At the r2SCAN+rVV10 level, the reaction La* + 3 F* + 3 CH4(g) → La vacancy + La(CH3)3(g) + 3 HF(g) at a top La atom (originally bonded to 9 F) on LaF₃(0001) slab (1.33 nm² cell) (remark: this method missed its lab check on which materials etch) shows an energy change of the overall reaction per etched atom of 14.88 eV. According to RPBE//r2SCAN+rVV10, the etch reaction Rh(s) + 3 Hhfac(g) → Rh(hfac)3(g) + 1.5 H2(g) of bulk Rh (Fm-3m) (remark: only r2SCAN+rVV10 has a lab check's verdict) has an energy change of the overall reaction per etched atom of 1.06 eV. At the RPBE//r2SCAN+rVV10 level, the etch reaction AlF3(s) + 2 CO(g) → AlF3(CO)2(g) of AlF₃(s) (R-3c) (remark: only r2SCAN+rVV10 has a lab check's verdict) shows an energy change of the overall reaction per etched atom of 1.10 eV. At the HSE06-D3(BJ)//r2SCAN+rVV10 level, the etch reaction 1/2 Sc2O3(s) + 3 Hacac(g) → Sc(acac)3(g) + 1.5 H2O(g) of Sc₂O₃(s) (Ia-3) (remark: only r2SCAN+rVV10 has a lab check's verdict) shows an energy change of the overall reaction per etched atom of 0.06 eV. At the rev-vdW-DF2//r2SCAN+rVV10 level, the reaction Hf* + 4 F* + SiBr4(g) → Hf vacancy + HfF3Br(g) + SiFBr3(g) at a top Hf atom (originally bonded to 6 F) on amorphous HfOF2 (1.39 nm² cell) (remark: r2SCAN+rVV10 missed its lab check on which materials etch; one site of one small amorphous model) shows an energy change of the overall reaction per etched atom of 1.99 eV. According to HSE06-D3(BJ)//r2SCAN+rVV10, the etch reaction YF3(s) + 2 HCl(g) → YFCl2(g) + 2 HF(g) of YF₃(s) (Pnma) (remark: only r2SCAN+rVV10 has a lab check's verdict) has an energy change of the overall reaction per etched atom of 4.43 eV. At the ωB97M-V//r2SCAN+rVV10 level, the reaction Hf* + 4 F* + Sn(acac)2(g) → Hf vacancy + HfF3(acac)(g) + SnF(acac)(g) at a top Hf atom (originally bonded to 6 F) on amorphous HfF₄ model (1.39 nm² cell) (remark: r2SCAN+rVV10 missed its lab check on which materials etch; one site of one small amorphous model) shows an energy change of the overall reaction per etched atom of 2.53 eV. According to RPBE//r2SCAN+rVV10, the reaction Hf* + 4 F* + SiCl4(g) → Hf vacancy + HfF3Cl(g) + SiFCl3(g) at a top Hf atom (originally bonded to already come out onto the surface, 6.3 Å from its site, and has 6 F) on fluorinated monoclinic HfO2(-111), with 18.3 F per nm² (in a rebuilt form of the surface, 1.31 nm² cell) (remark: r2SCAN+rVV10 missed its lab check on which materials etch; the surface has many rebuilt forms, and lower ones may exist; the surface is metastable, as it has a lower form) has an energy change of the overall reaction per etched atom of 0.79 eV. At the HSE06-D3(BJ)//r2SCAN+rVV10 level, the reaction Ga* + 3 F* + 2 SiCl4(g) → Ga vacancy + GaFCl2(g) + 2 SiFCl3(g) at a top Ga atom (originally bonded to 6 F) on GaF₃(011̄2) surface at a six-coordinate site (2.01 nm² cell) (remark: r2SCAN+rVV10 missed its lab check on which materials etch) shows an energy change of the overall reaction per etched atom of 2.32 eV. According to r2SCAN+rVV10, the reaction La* + 3 Cl* + 3 CH4(g) → La vacancy + La(CH3)3(g) + 3 HCl(g) at a top La atom (originally bonded to 8 Cl) on LaCl3(10-10) (1.96 nm² cell) (remark: this method missed its lab check on which materials etch) has an energy change of the overall reaction per etched atom of 13.36 eV. According to RPBE//r2SCAN+rVV10, the etch reaction Cu(s) + 2 HCl(g) + pyridine(g) → CuCl2(py)(g) + H2(g) (py = pyridine) of Cu bulk crystal (Fm-3m) (remark: only r2SCAN+rVV10 has a lab check's verdict) has an energy change of the overall reaction per etched atom of 0.10 eV. At the RPBE//r2SCAN+rVV10 level, the etch reaction InF3(s) + 2 H2(g) → InH2F(g) + 2 HF(g) of InF₃(s) (R-3c) (remark: only r2SCAN+rVV10 has a lab check's verdict) shows an energy change of the overall reaction per etched atom of 2.41 eV. At the rev-vdW-DF2//r2SCAN+rVV10 level, the reaction Mg* + 2 F* + 2 Ga(NMe2)3(g) → Mg vacancy + Mg(NMe2)2(g) + 2 GaF(NMe2)2(g) at a top Mg atom (originally bonded to 5 F) on MgF₂(110) slab (1.58 nm² cell) (remark: r2SCAN+rVV10 missed its lab check on which materials etch) shows an energy change of the overall reaction per etched atom of 6.85 eV. At the HSE06-D3(BJ)//r2SCAN+rVV10 level, the reaction Al* + 3 F* + 3 SiI4(g) → Al vacancy + AlI3(g) + 3 SiFI3(g) at a top Al atom (originally bonded to 3 F and 3 O) on fluorinated α-phase Al₂O₃(0001) with 10.2 F per square nanometre (in a rebuilt form of the surface, 1.37 nm² cell) (remark: r2SCAN+rVV10 missed its lab check on which materials etch; the starting site has a lower form; the surface has many rebuilt forms, and lower ones may exist) shows an energy change of the overall reaction per etched atom of 3.98 eV. At the r2SCAN+rVV10 level, the reaction In* + 3 F* + 3 Si(CH3)3(OCH3)(g) → In vacancy + In(OCH3)3(g) + 3 SiF(CH3)3(g) at a top In atom (originally bonded to 3 O and 3 F) on fluorinated bixbyite In₂O₃(111) with 3.4 F/nm² (1.78 nm² cell) (remark: this method missed its lab check on which materials etch) shows an energy change of the overall reaction per etched atom of 6.08 eV. At the rev-vdW-DF2//r2SCAN+rVV10 level, the etch reaction Co(s) + 2 HCl(g) + CO(g) → CoCl2(CO)(g) + H2(g) of Co bulk crystal (P63/mmc) (remark: only r2SCAN+rVV10 has a lab check's verdict; another spin state is close in energy) shows an energy change of the overall reaction per etched atom of 0.30 eV. At the HSE06-D3(BJ)//r2SCAN+rVV10 level, the reaction Li* + F* + CH3OH(g) → Li vacancy + Li(OCH3)(g) + HF(g) at a top Li atom (originally bonded to 5 F) on LiF(100) slab (1.18 nm² cell) (remark: r2SCAN+rVV10 missed its lab check on which materials etch) shows an energy change of the overall reaction per etched atom of 4.93 eV. According to HSE06-D3(BJ)//r2SCAN+rVV10, the reaction Hf* + 4 F* + 4 Al(CH3)3(g) → Hf vacancy + Hf(CH3)4(g) + 4 AlF(CH3)2(g) at a top Hf atom (originally bonded to 6 F) on HfF₄(100) slab (1.52 nm² cell) (remark: r2SCAN+rVV10 missed its lab check on which materials etch) has an energy change of the overall reaction per etched atom of 4.42 eV. At the RPBE//r2SCAN+rVV10 level, the reaction Zr* + 4 F* + NH3(g) → Zr vacancy + ZrF3(NH2)(g) + HF(g) at a top Zr atom (originally bonded to 6 F) on β-ZrF4(100) (1.54 nm² cell) (remark: r2SCAN+rVV10 missed its lab check on which materials etch) shows an energy change of the overall reaction per etched atom of 1.91 eV. At the RPBE//r2SCAN+rVV10 level, the reaction Ag* + Cl* + Hacac(g) → Ag vacancy + Ag(acac)(g) + HCl(g) at a top Ag atom (originally bonded to 4 Cl) on AgCl(100) (1.81 nm² cell) (remark: r2SCAN+rVV10 missed its lab check on which materials etch; the whole slab distorted, so it may not be the real surface) shows an energy change of the overall reaction per etched atom of 1.80 eV. According to rev-vdW-DF2//r2SCAN+rVV10, the reaction Hf* + 4 F* + 2 HBr(g) → Hf vacancy + HfF2Br2(g) + 2 HF(g) at a top Hf atom (originally bonded to already come out onto the surface, 6.3 Å from its site, and has 6 F) on fluorinated m-HfO₂(1̄11) with 18.3 F/nm² (in a rebuilt form of the surface, 1.31 nm² cell) (remark: r2SCAN+rVV10 missed its lab check on which materials etch; the surface has many rebuilt forms, and lower ones may exist; the surface is metastable, as it has a lower form) has an energy change of the overall reaction per etched atom of 2.69 eV. At the rev-vdW-DF2//r2SCAN+rVV10 level, the reaction Y* + 3 F* + 2 CH4(g) → Y vacancy + YF(CH3)2(g) + 2 HF(g) at a top Y atom (originally bonded to 3 O and 3 F) on fluorinated bixbyite Y₂O₃(111) with 3.1 F/nm² (1.94 nm² cell) (remark: r2SCAN+rVV10 missed its lab check on which materials etch) shows an energy change of the overall reaction per etched atom of 13.24 eV. At the rev-vdW-DF2//r2SCAN+rVV10 level, the reaction Ga* + 3 F* + 2 SiI4(g) → Ga vacancy + GaFI2(g) + 2 SiFI3(g) at a top Ga atom (originally bonded to 3 F and 2 O) on surface-fluorinated β-Ga₂O₃(010), 11.6 F nm⁻² (1.37 nm² cell) (remark: r2SCAN+rVV10 missed its lab check on which materials etch; the surface is metastable, as it has a lower form) shows an energy change of the overall reaction per etched atom of 1.79 eV. According to HSE06-D3(BJ)//r2SCAN+rVV10, the reaction Ti* + 4 F* + 3 Hhfac(g) → Ti vacancy + TiF(hfac)3(g) + 3 HF(g) at a top Ti atom (originally bonded to 4 O and 2 F) on fluorinated anatase TiO₂(101) at an F density of 10.3 per nm² (1.16 nm² cell) (remark: r2SCAN+rVV10 missed its lab check on which materials etch; the last uptake includes an O atom's return to its site) has an energy change of the overall reaction per etched atom of 4.23 eV.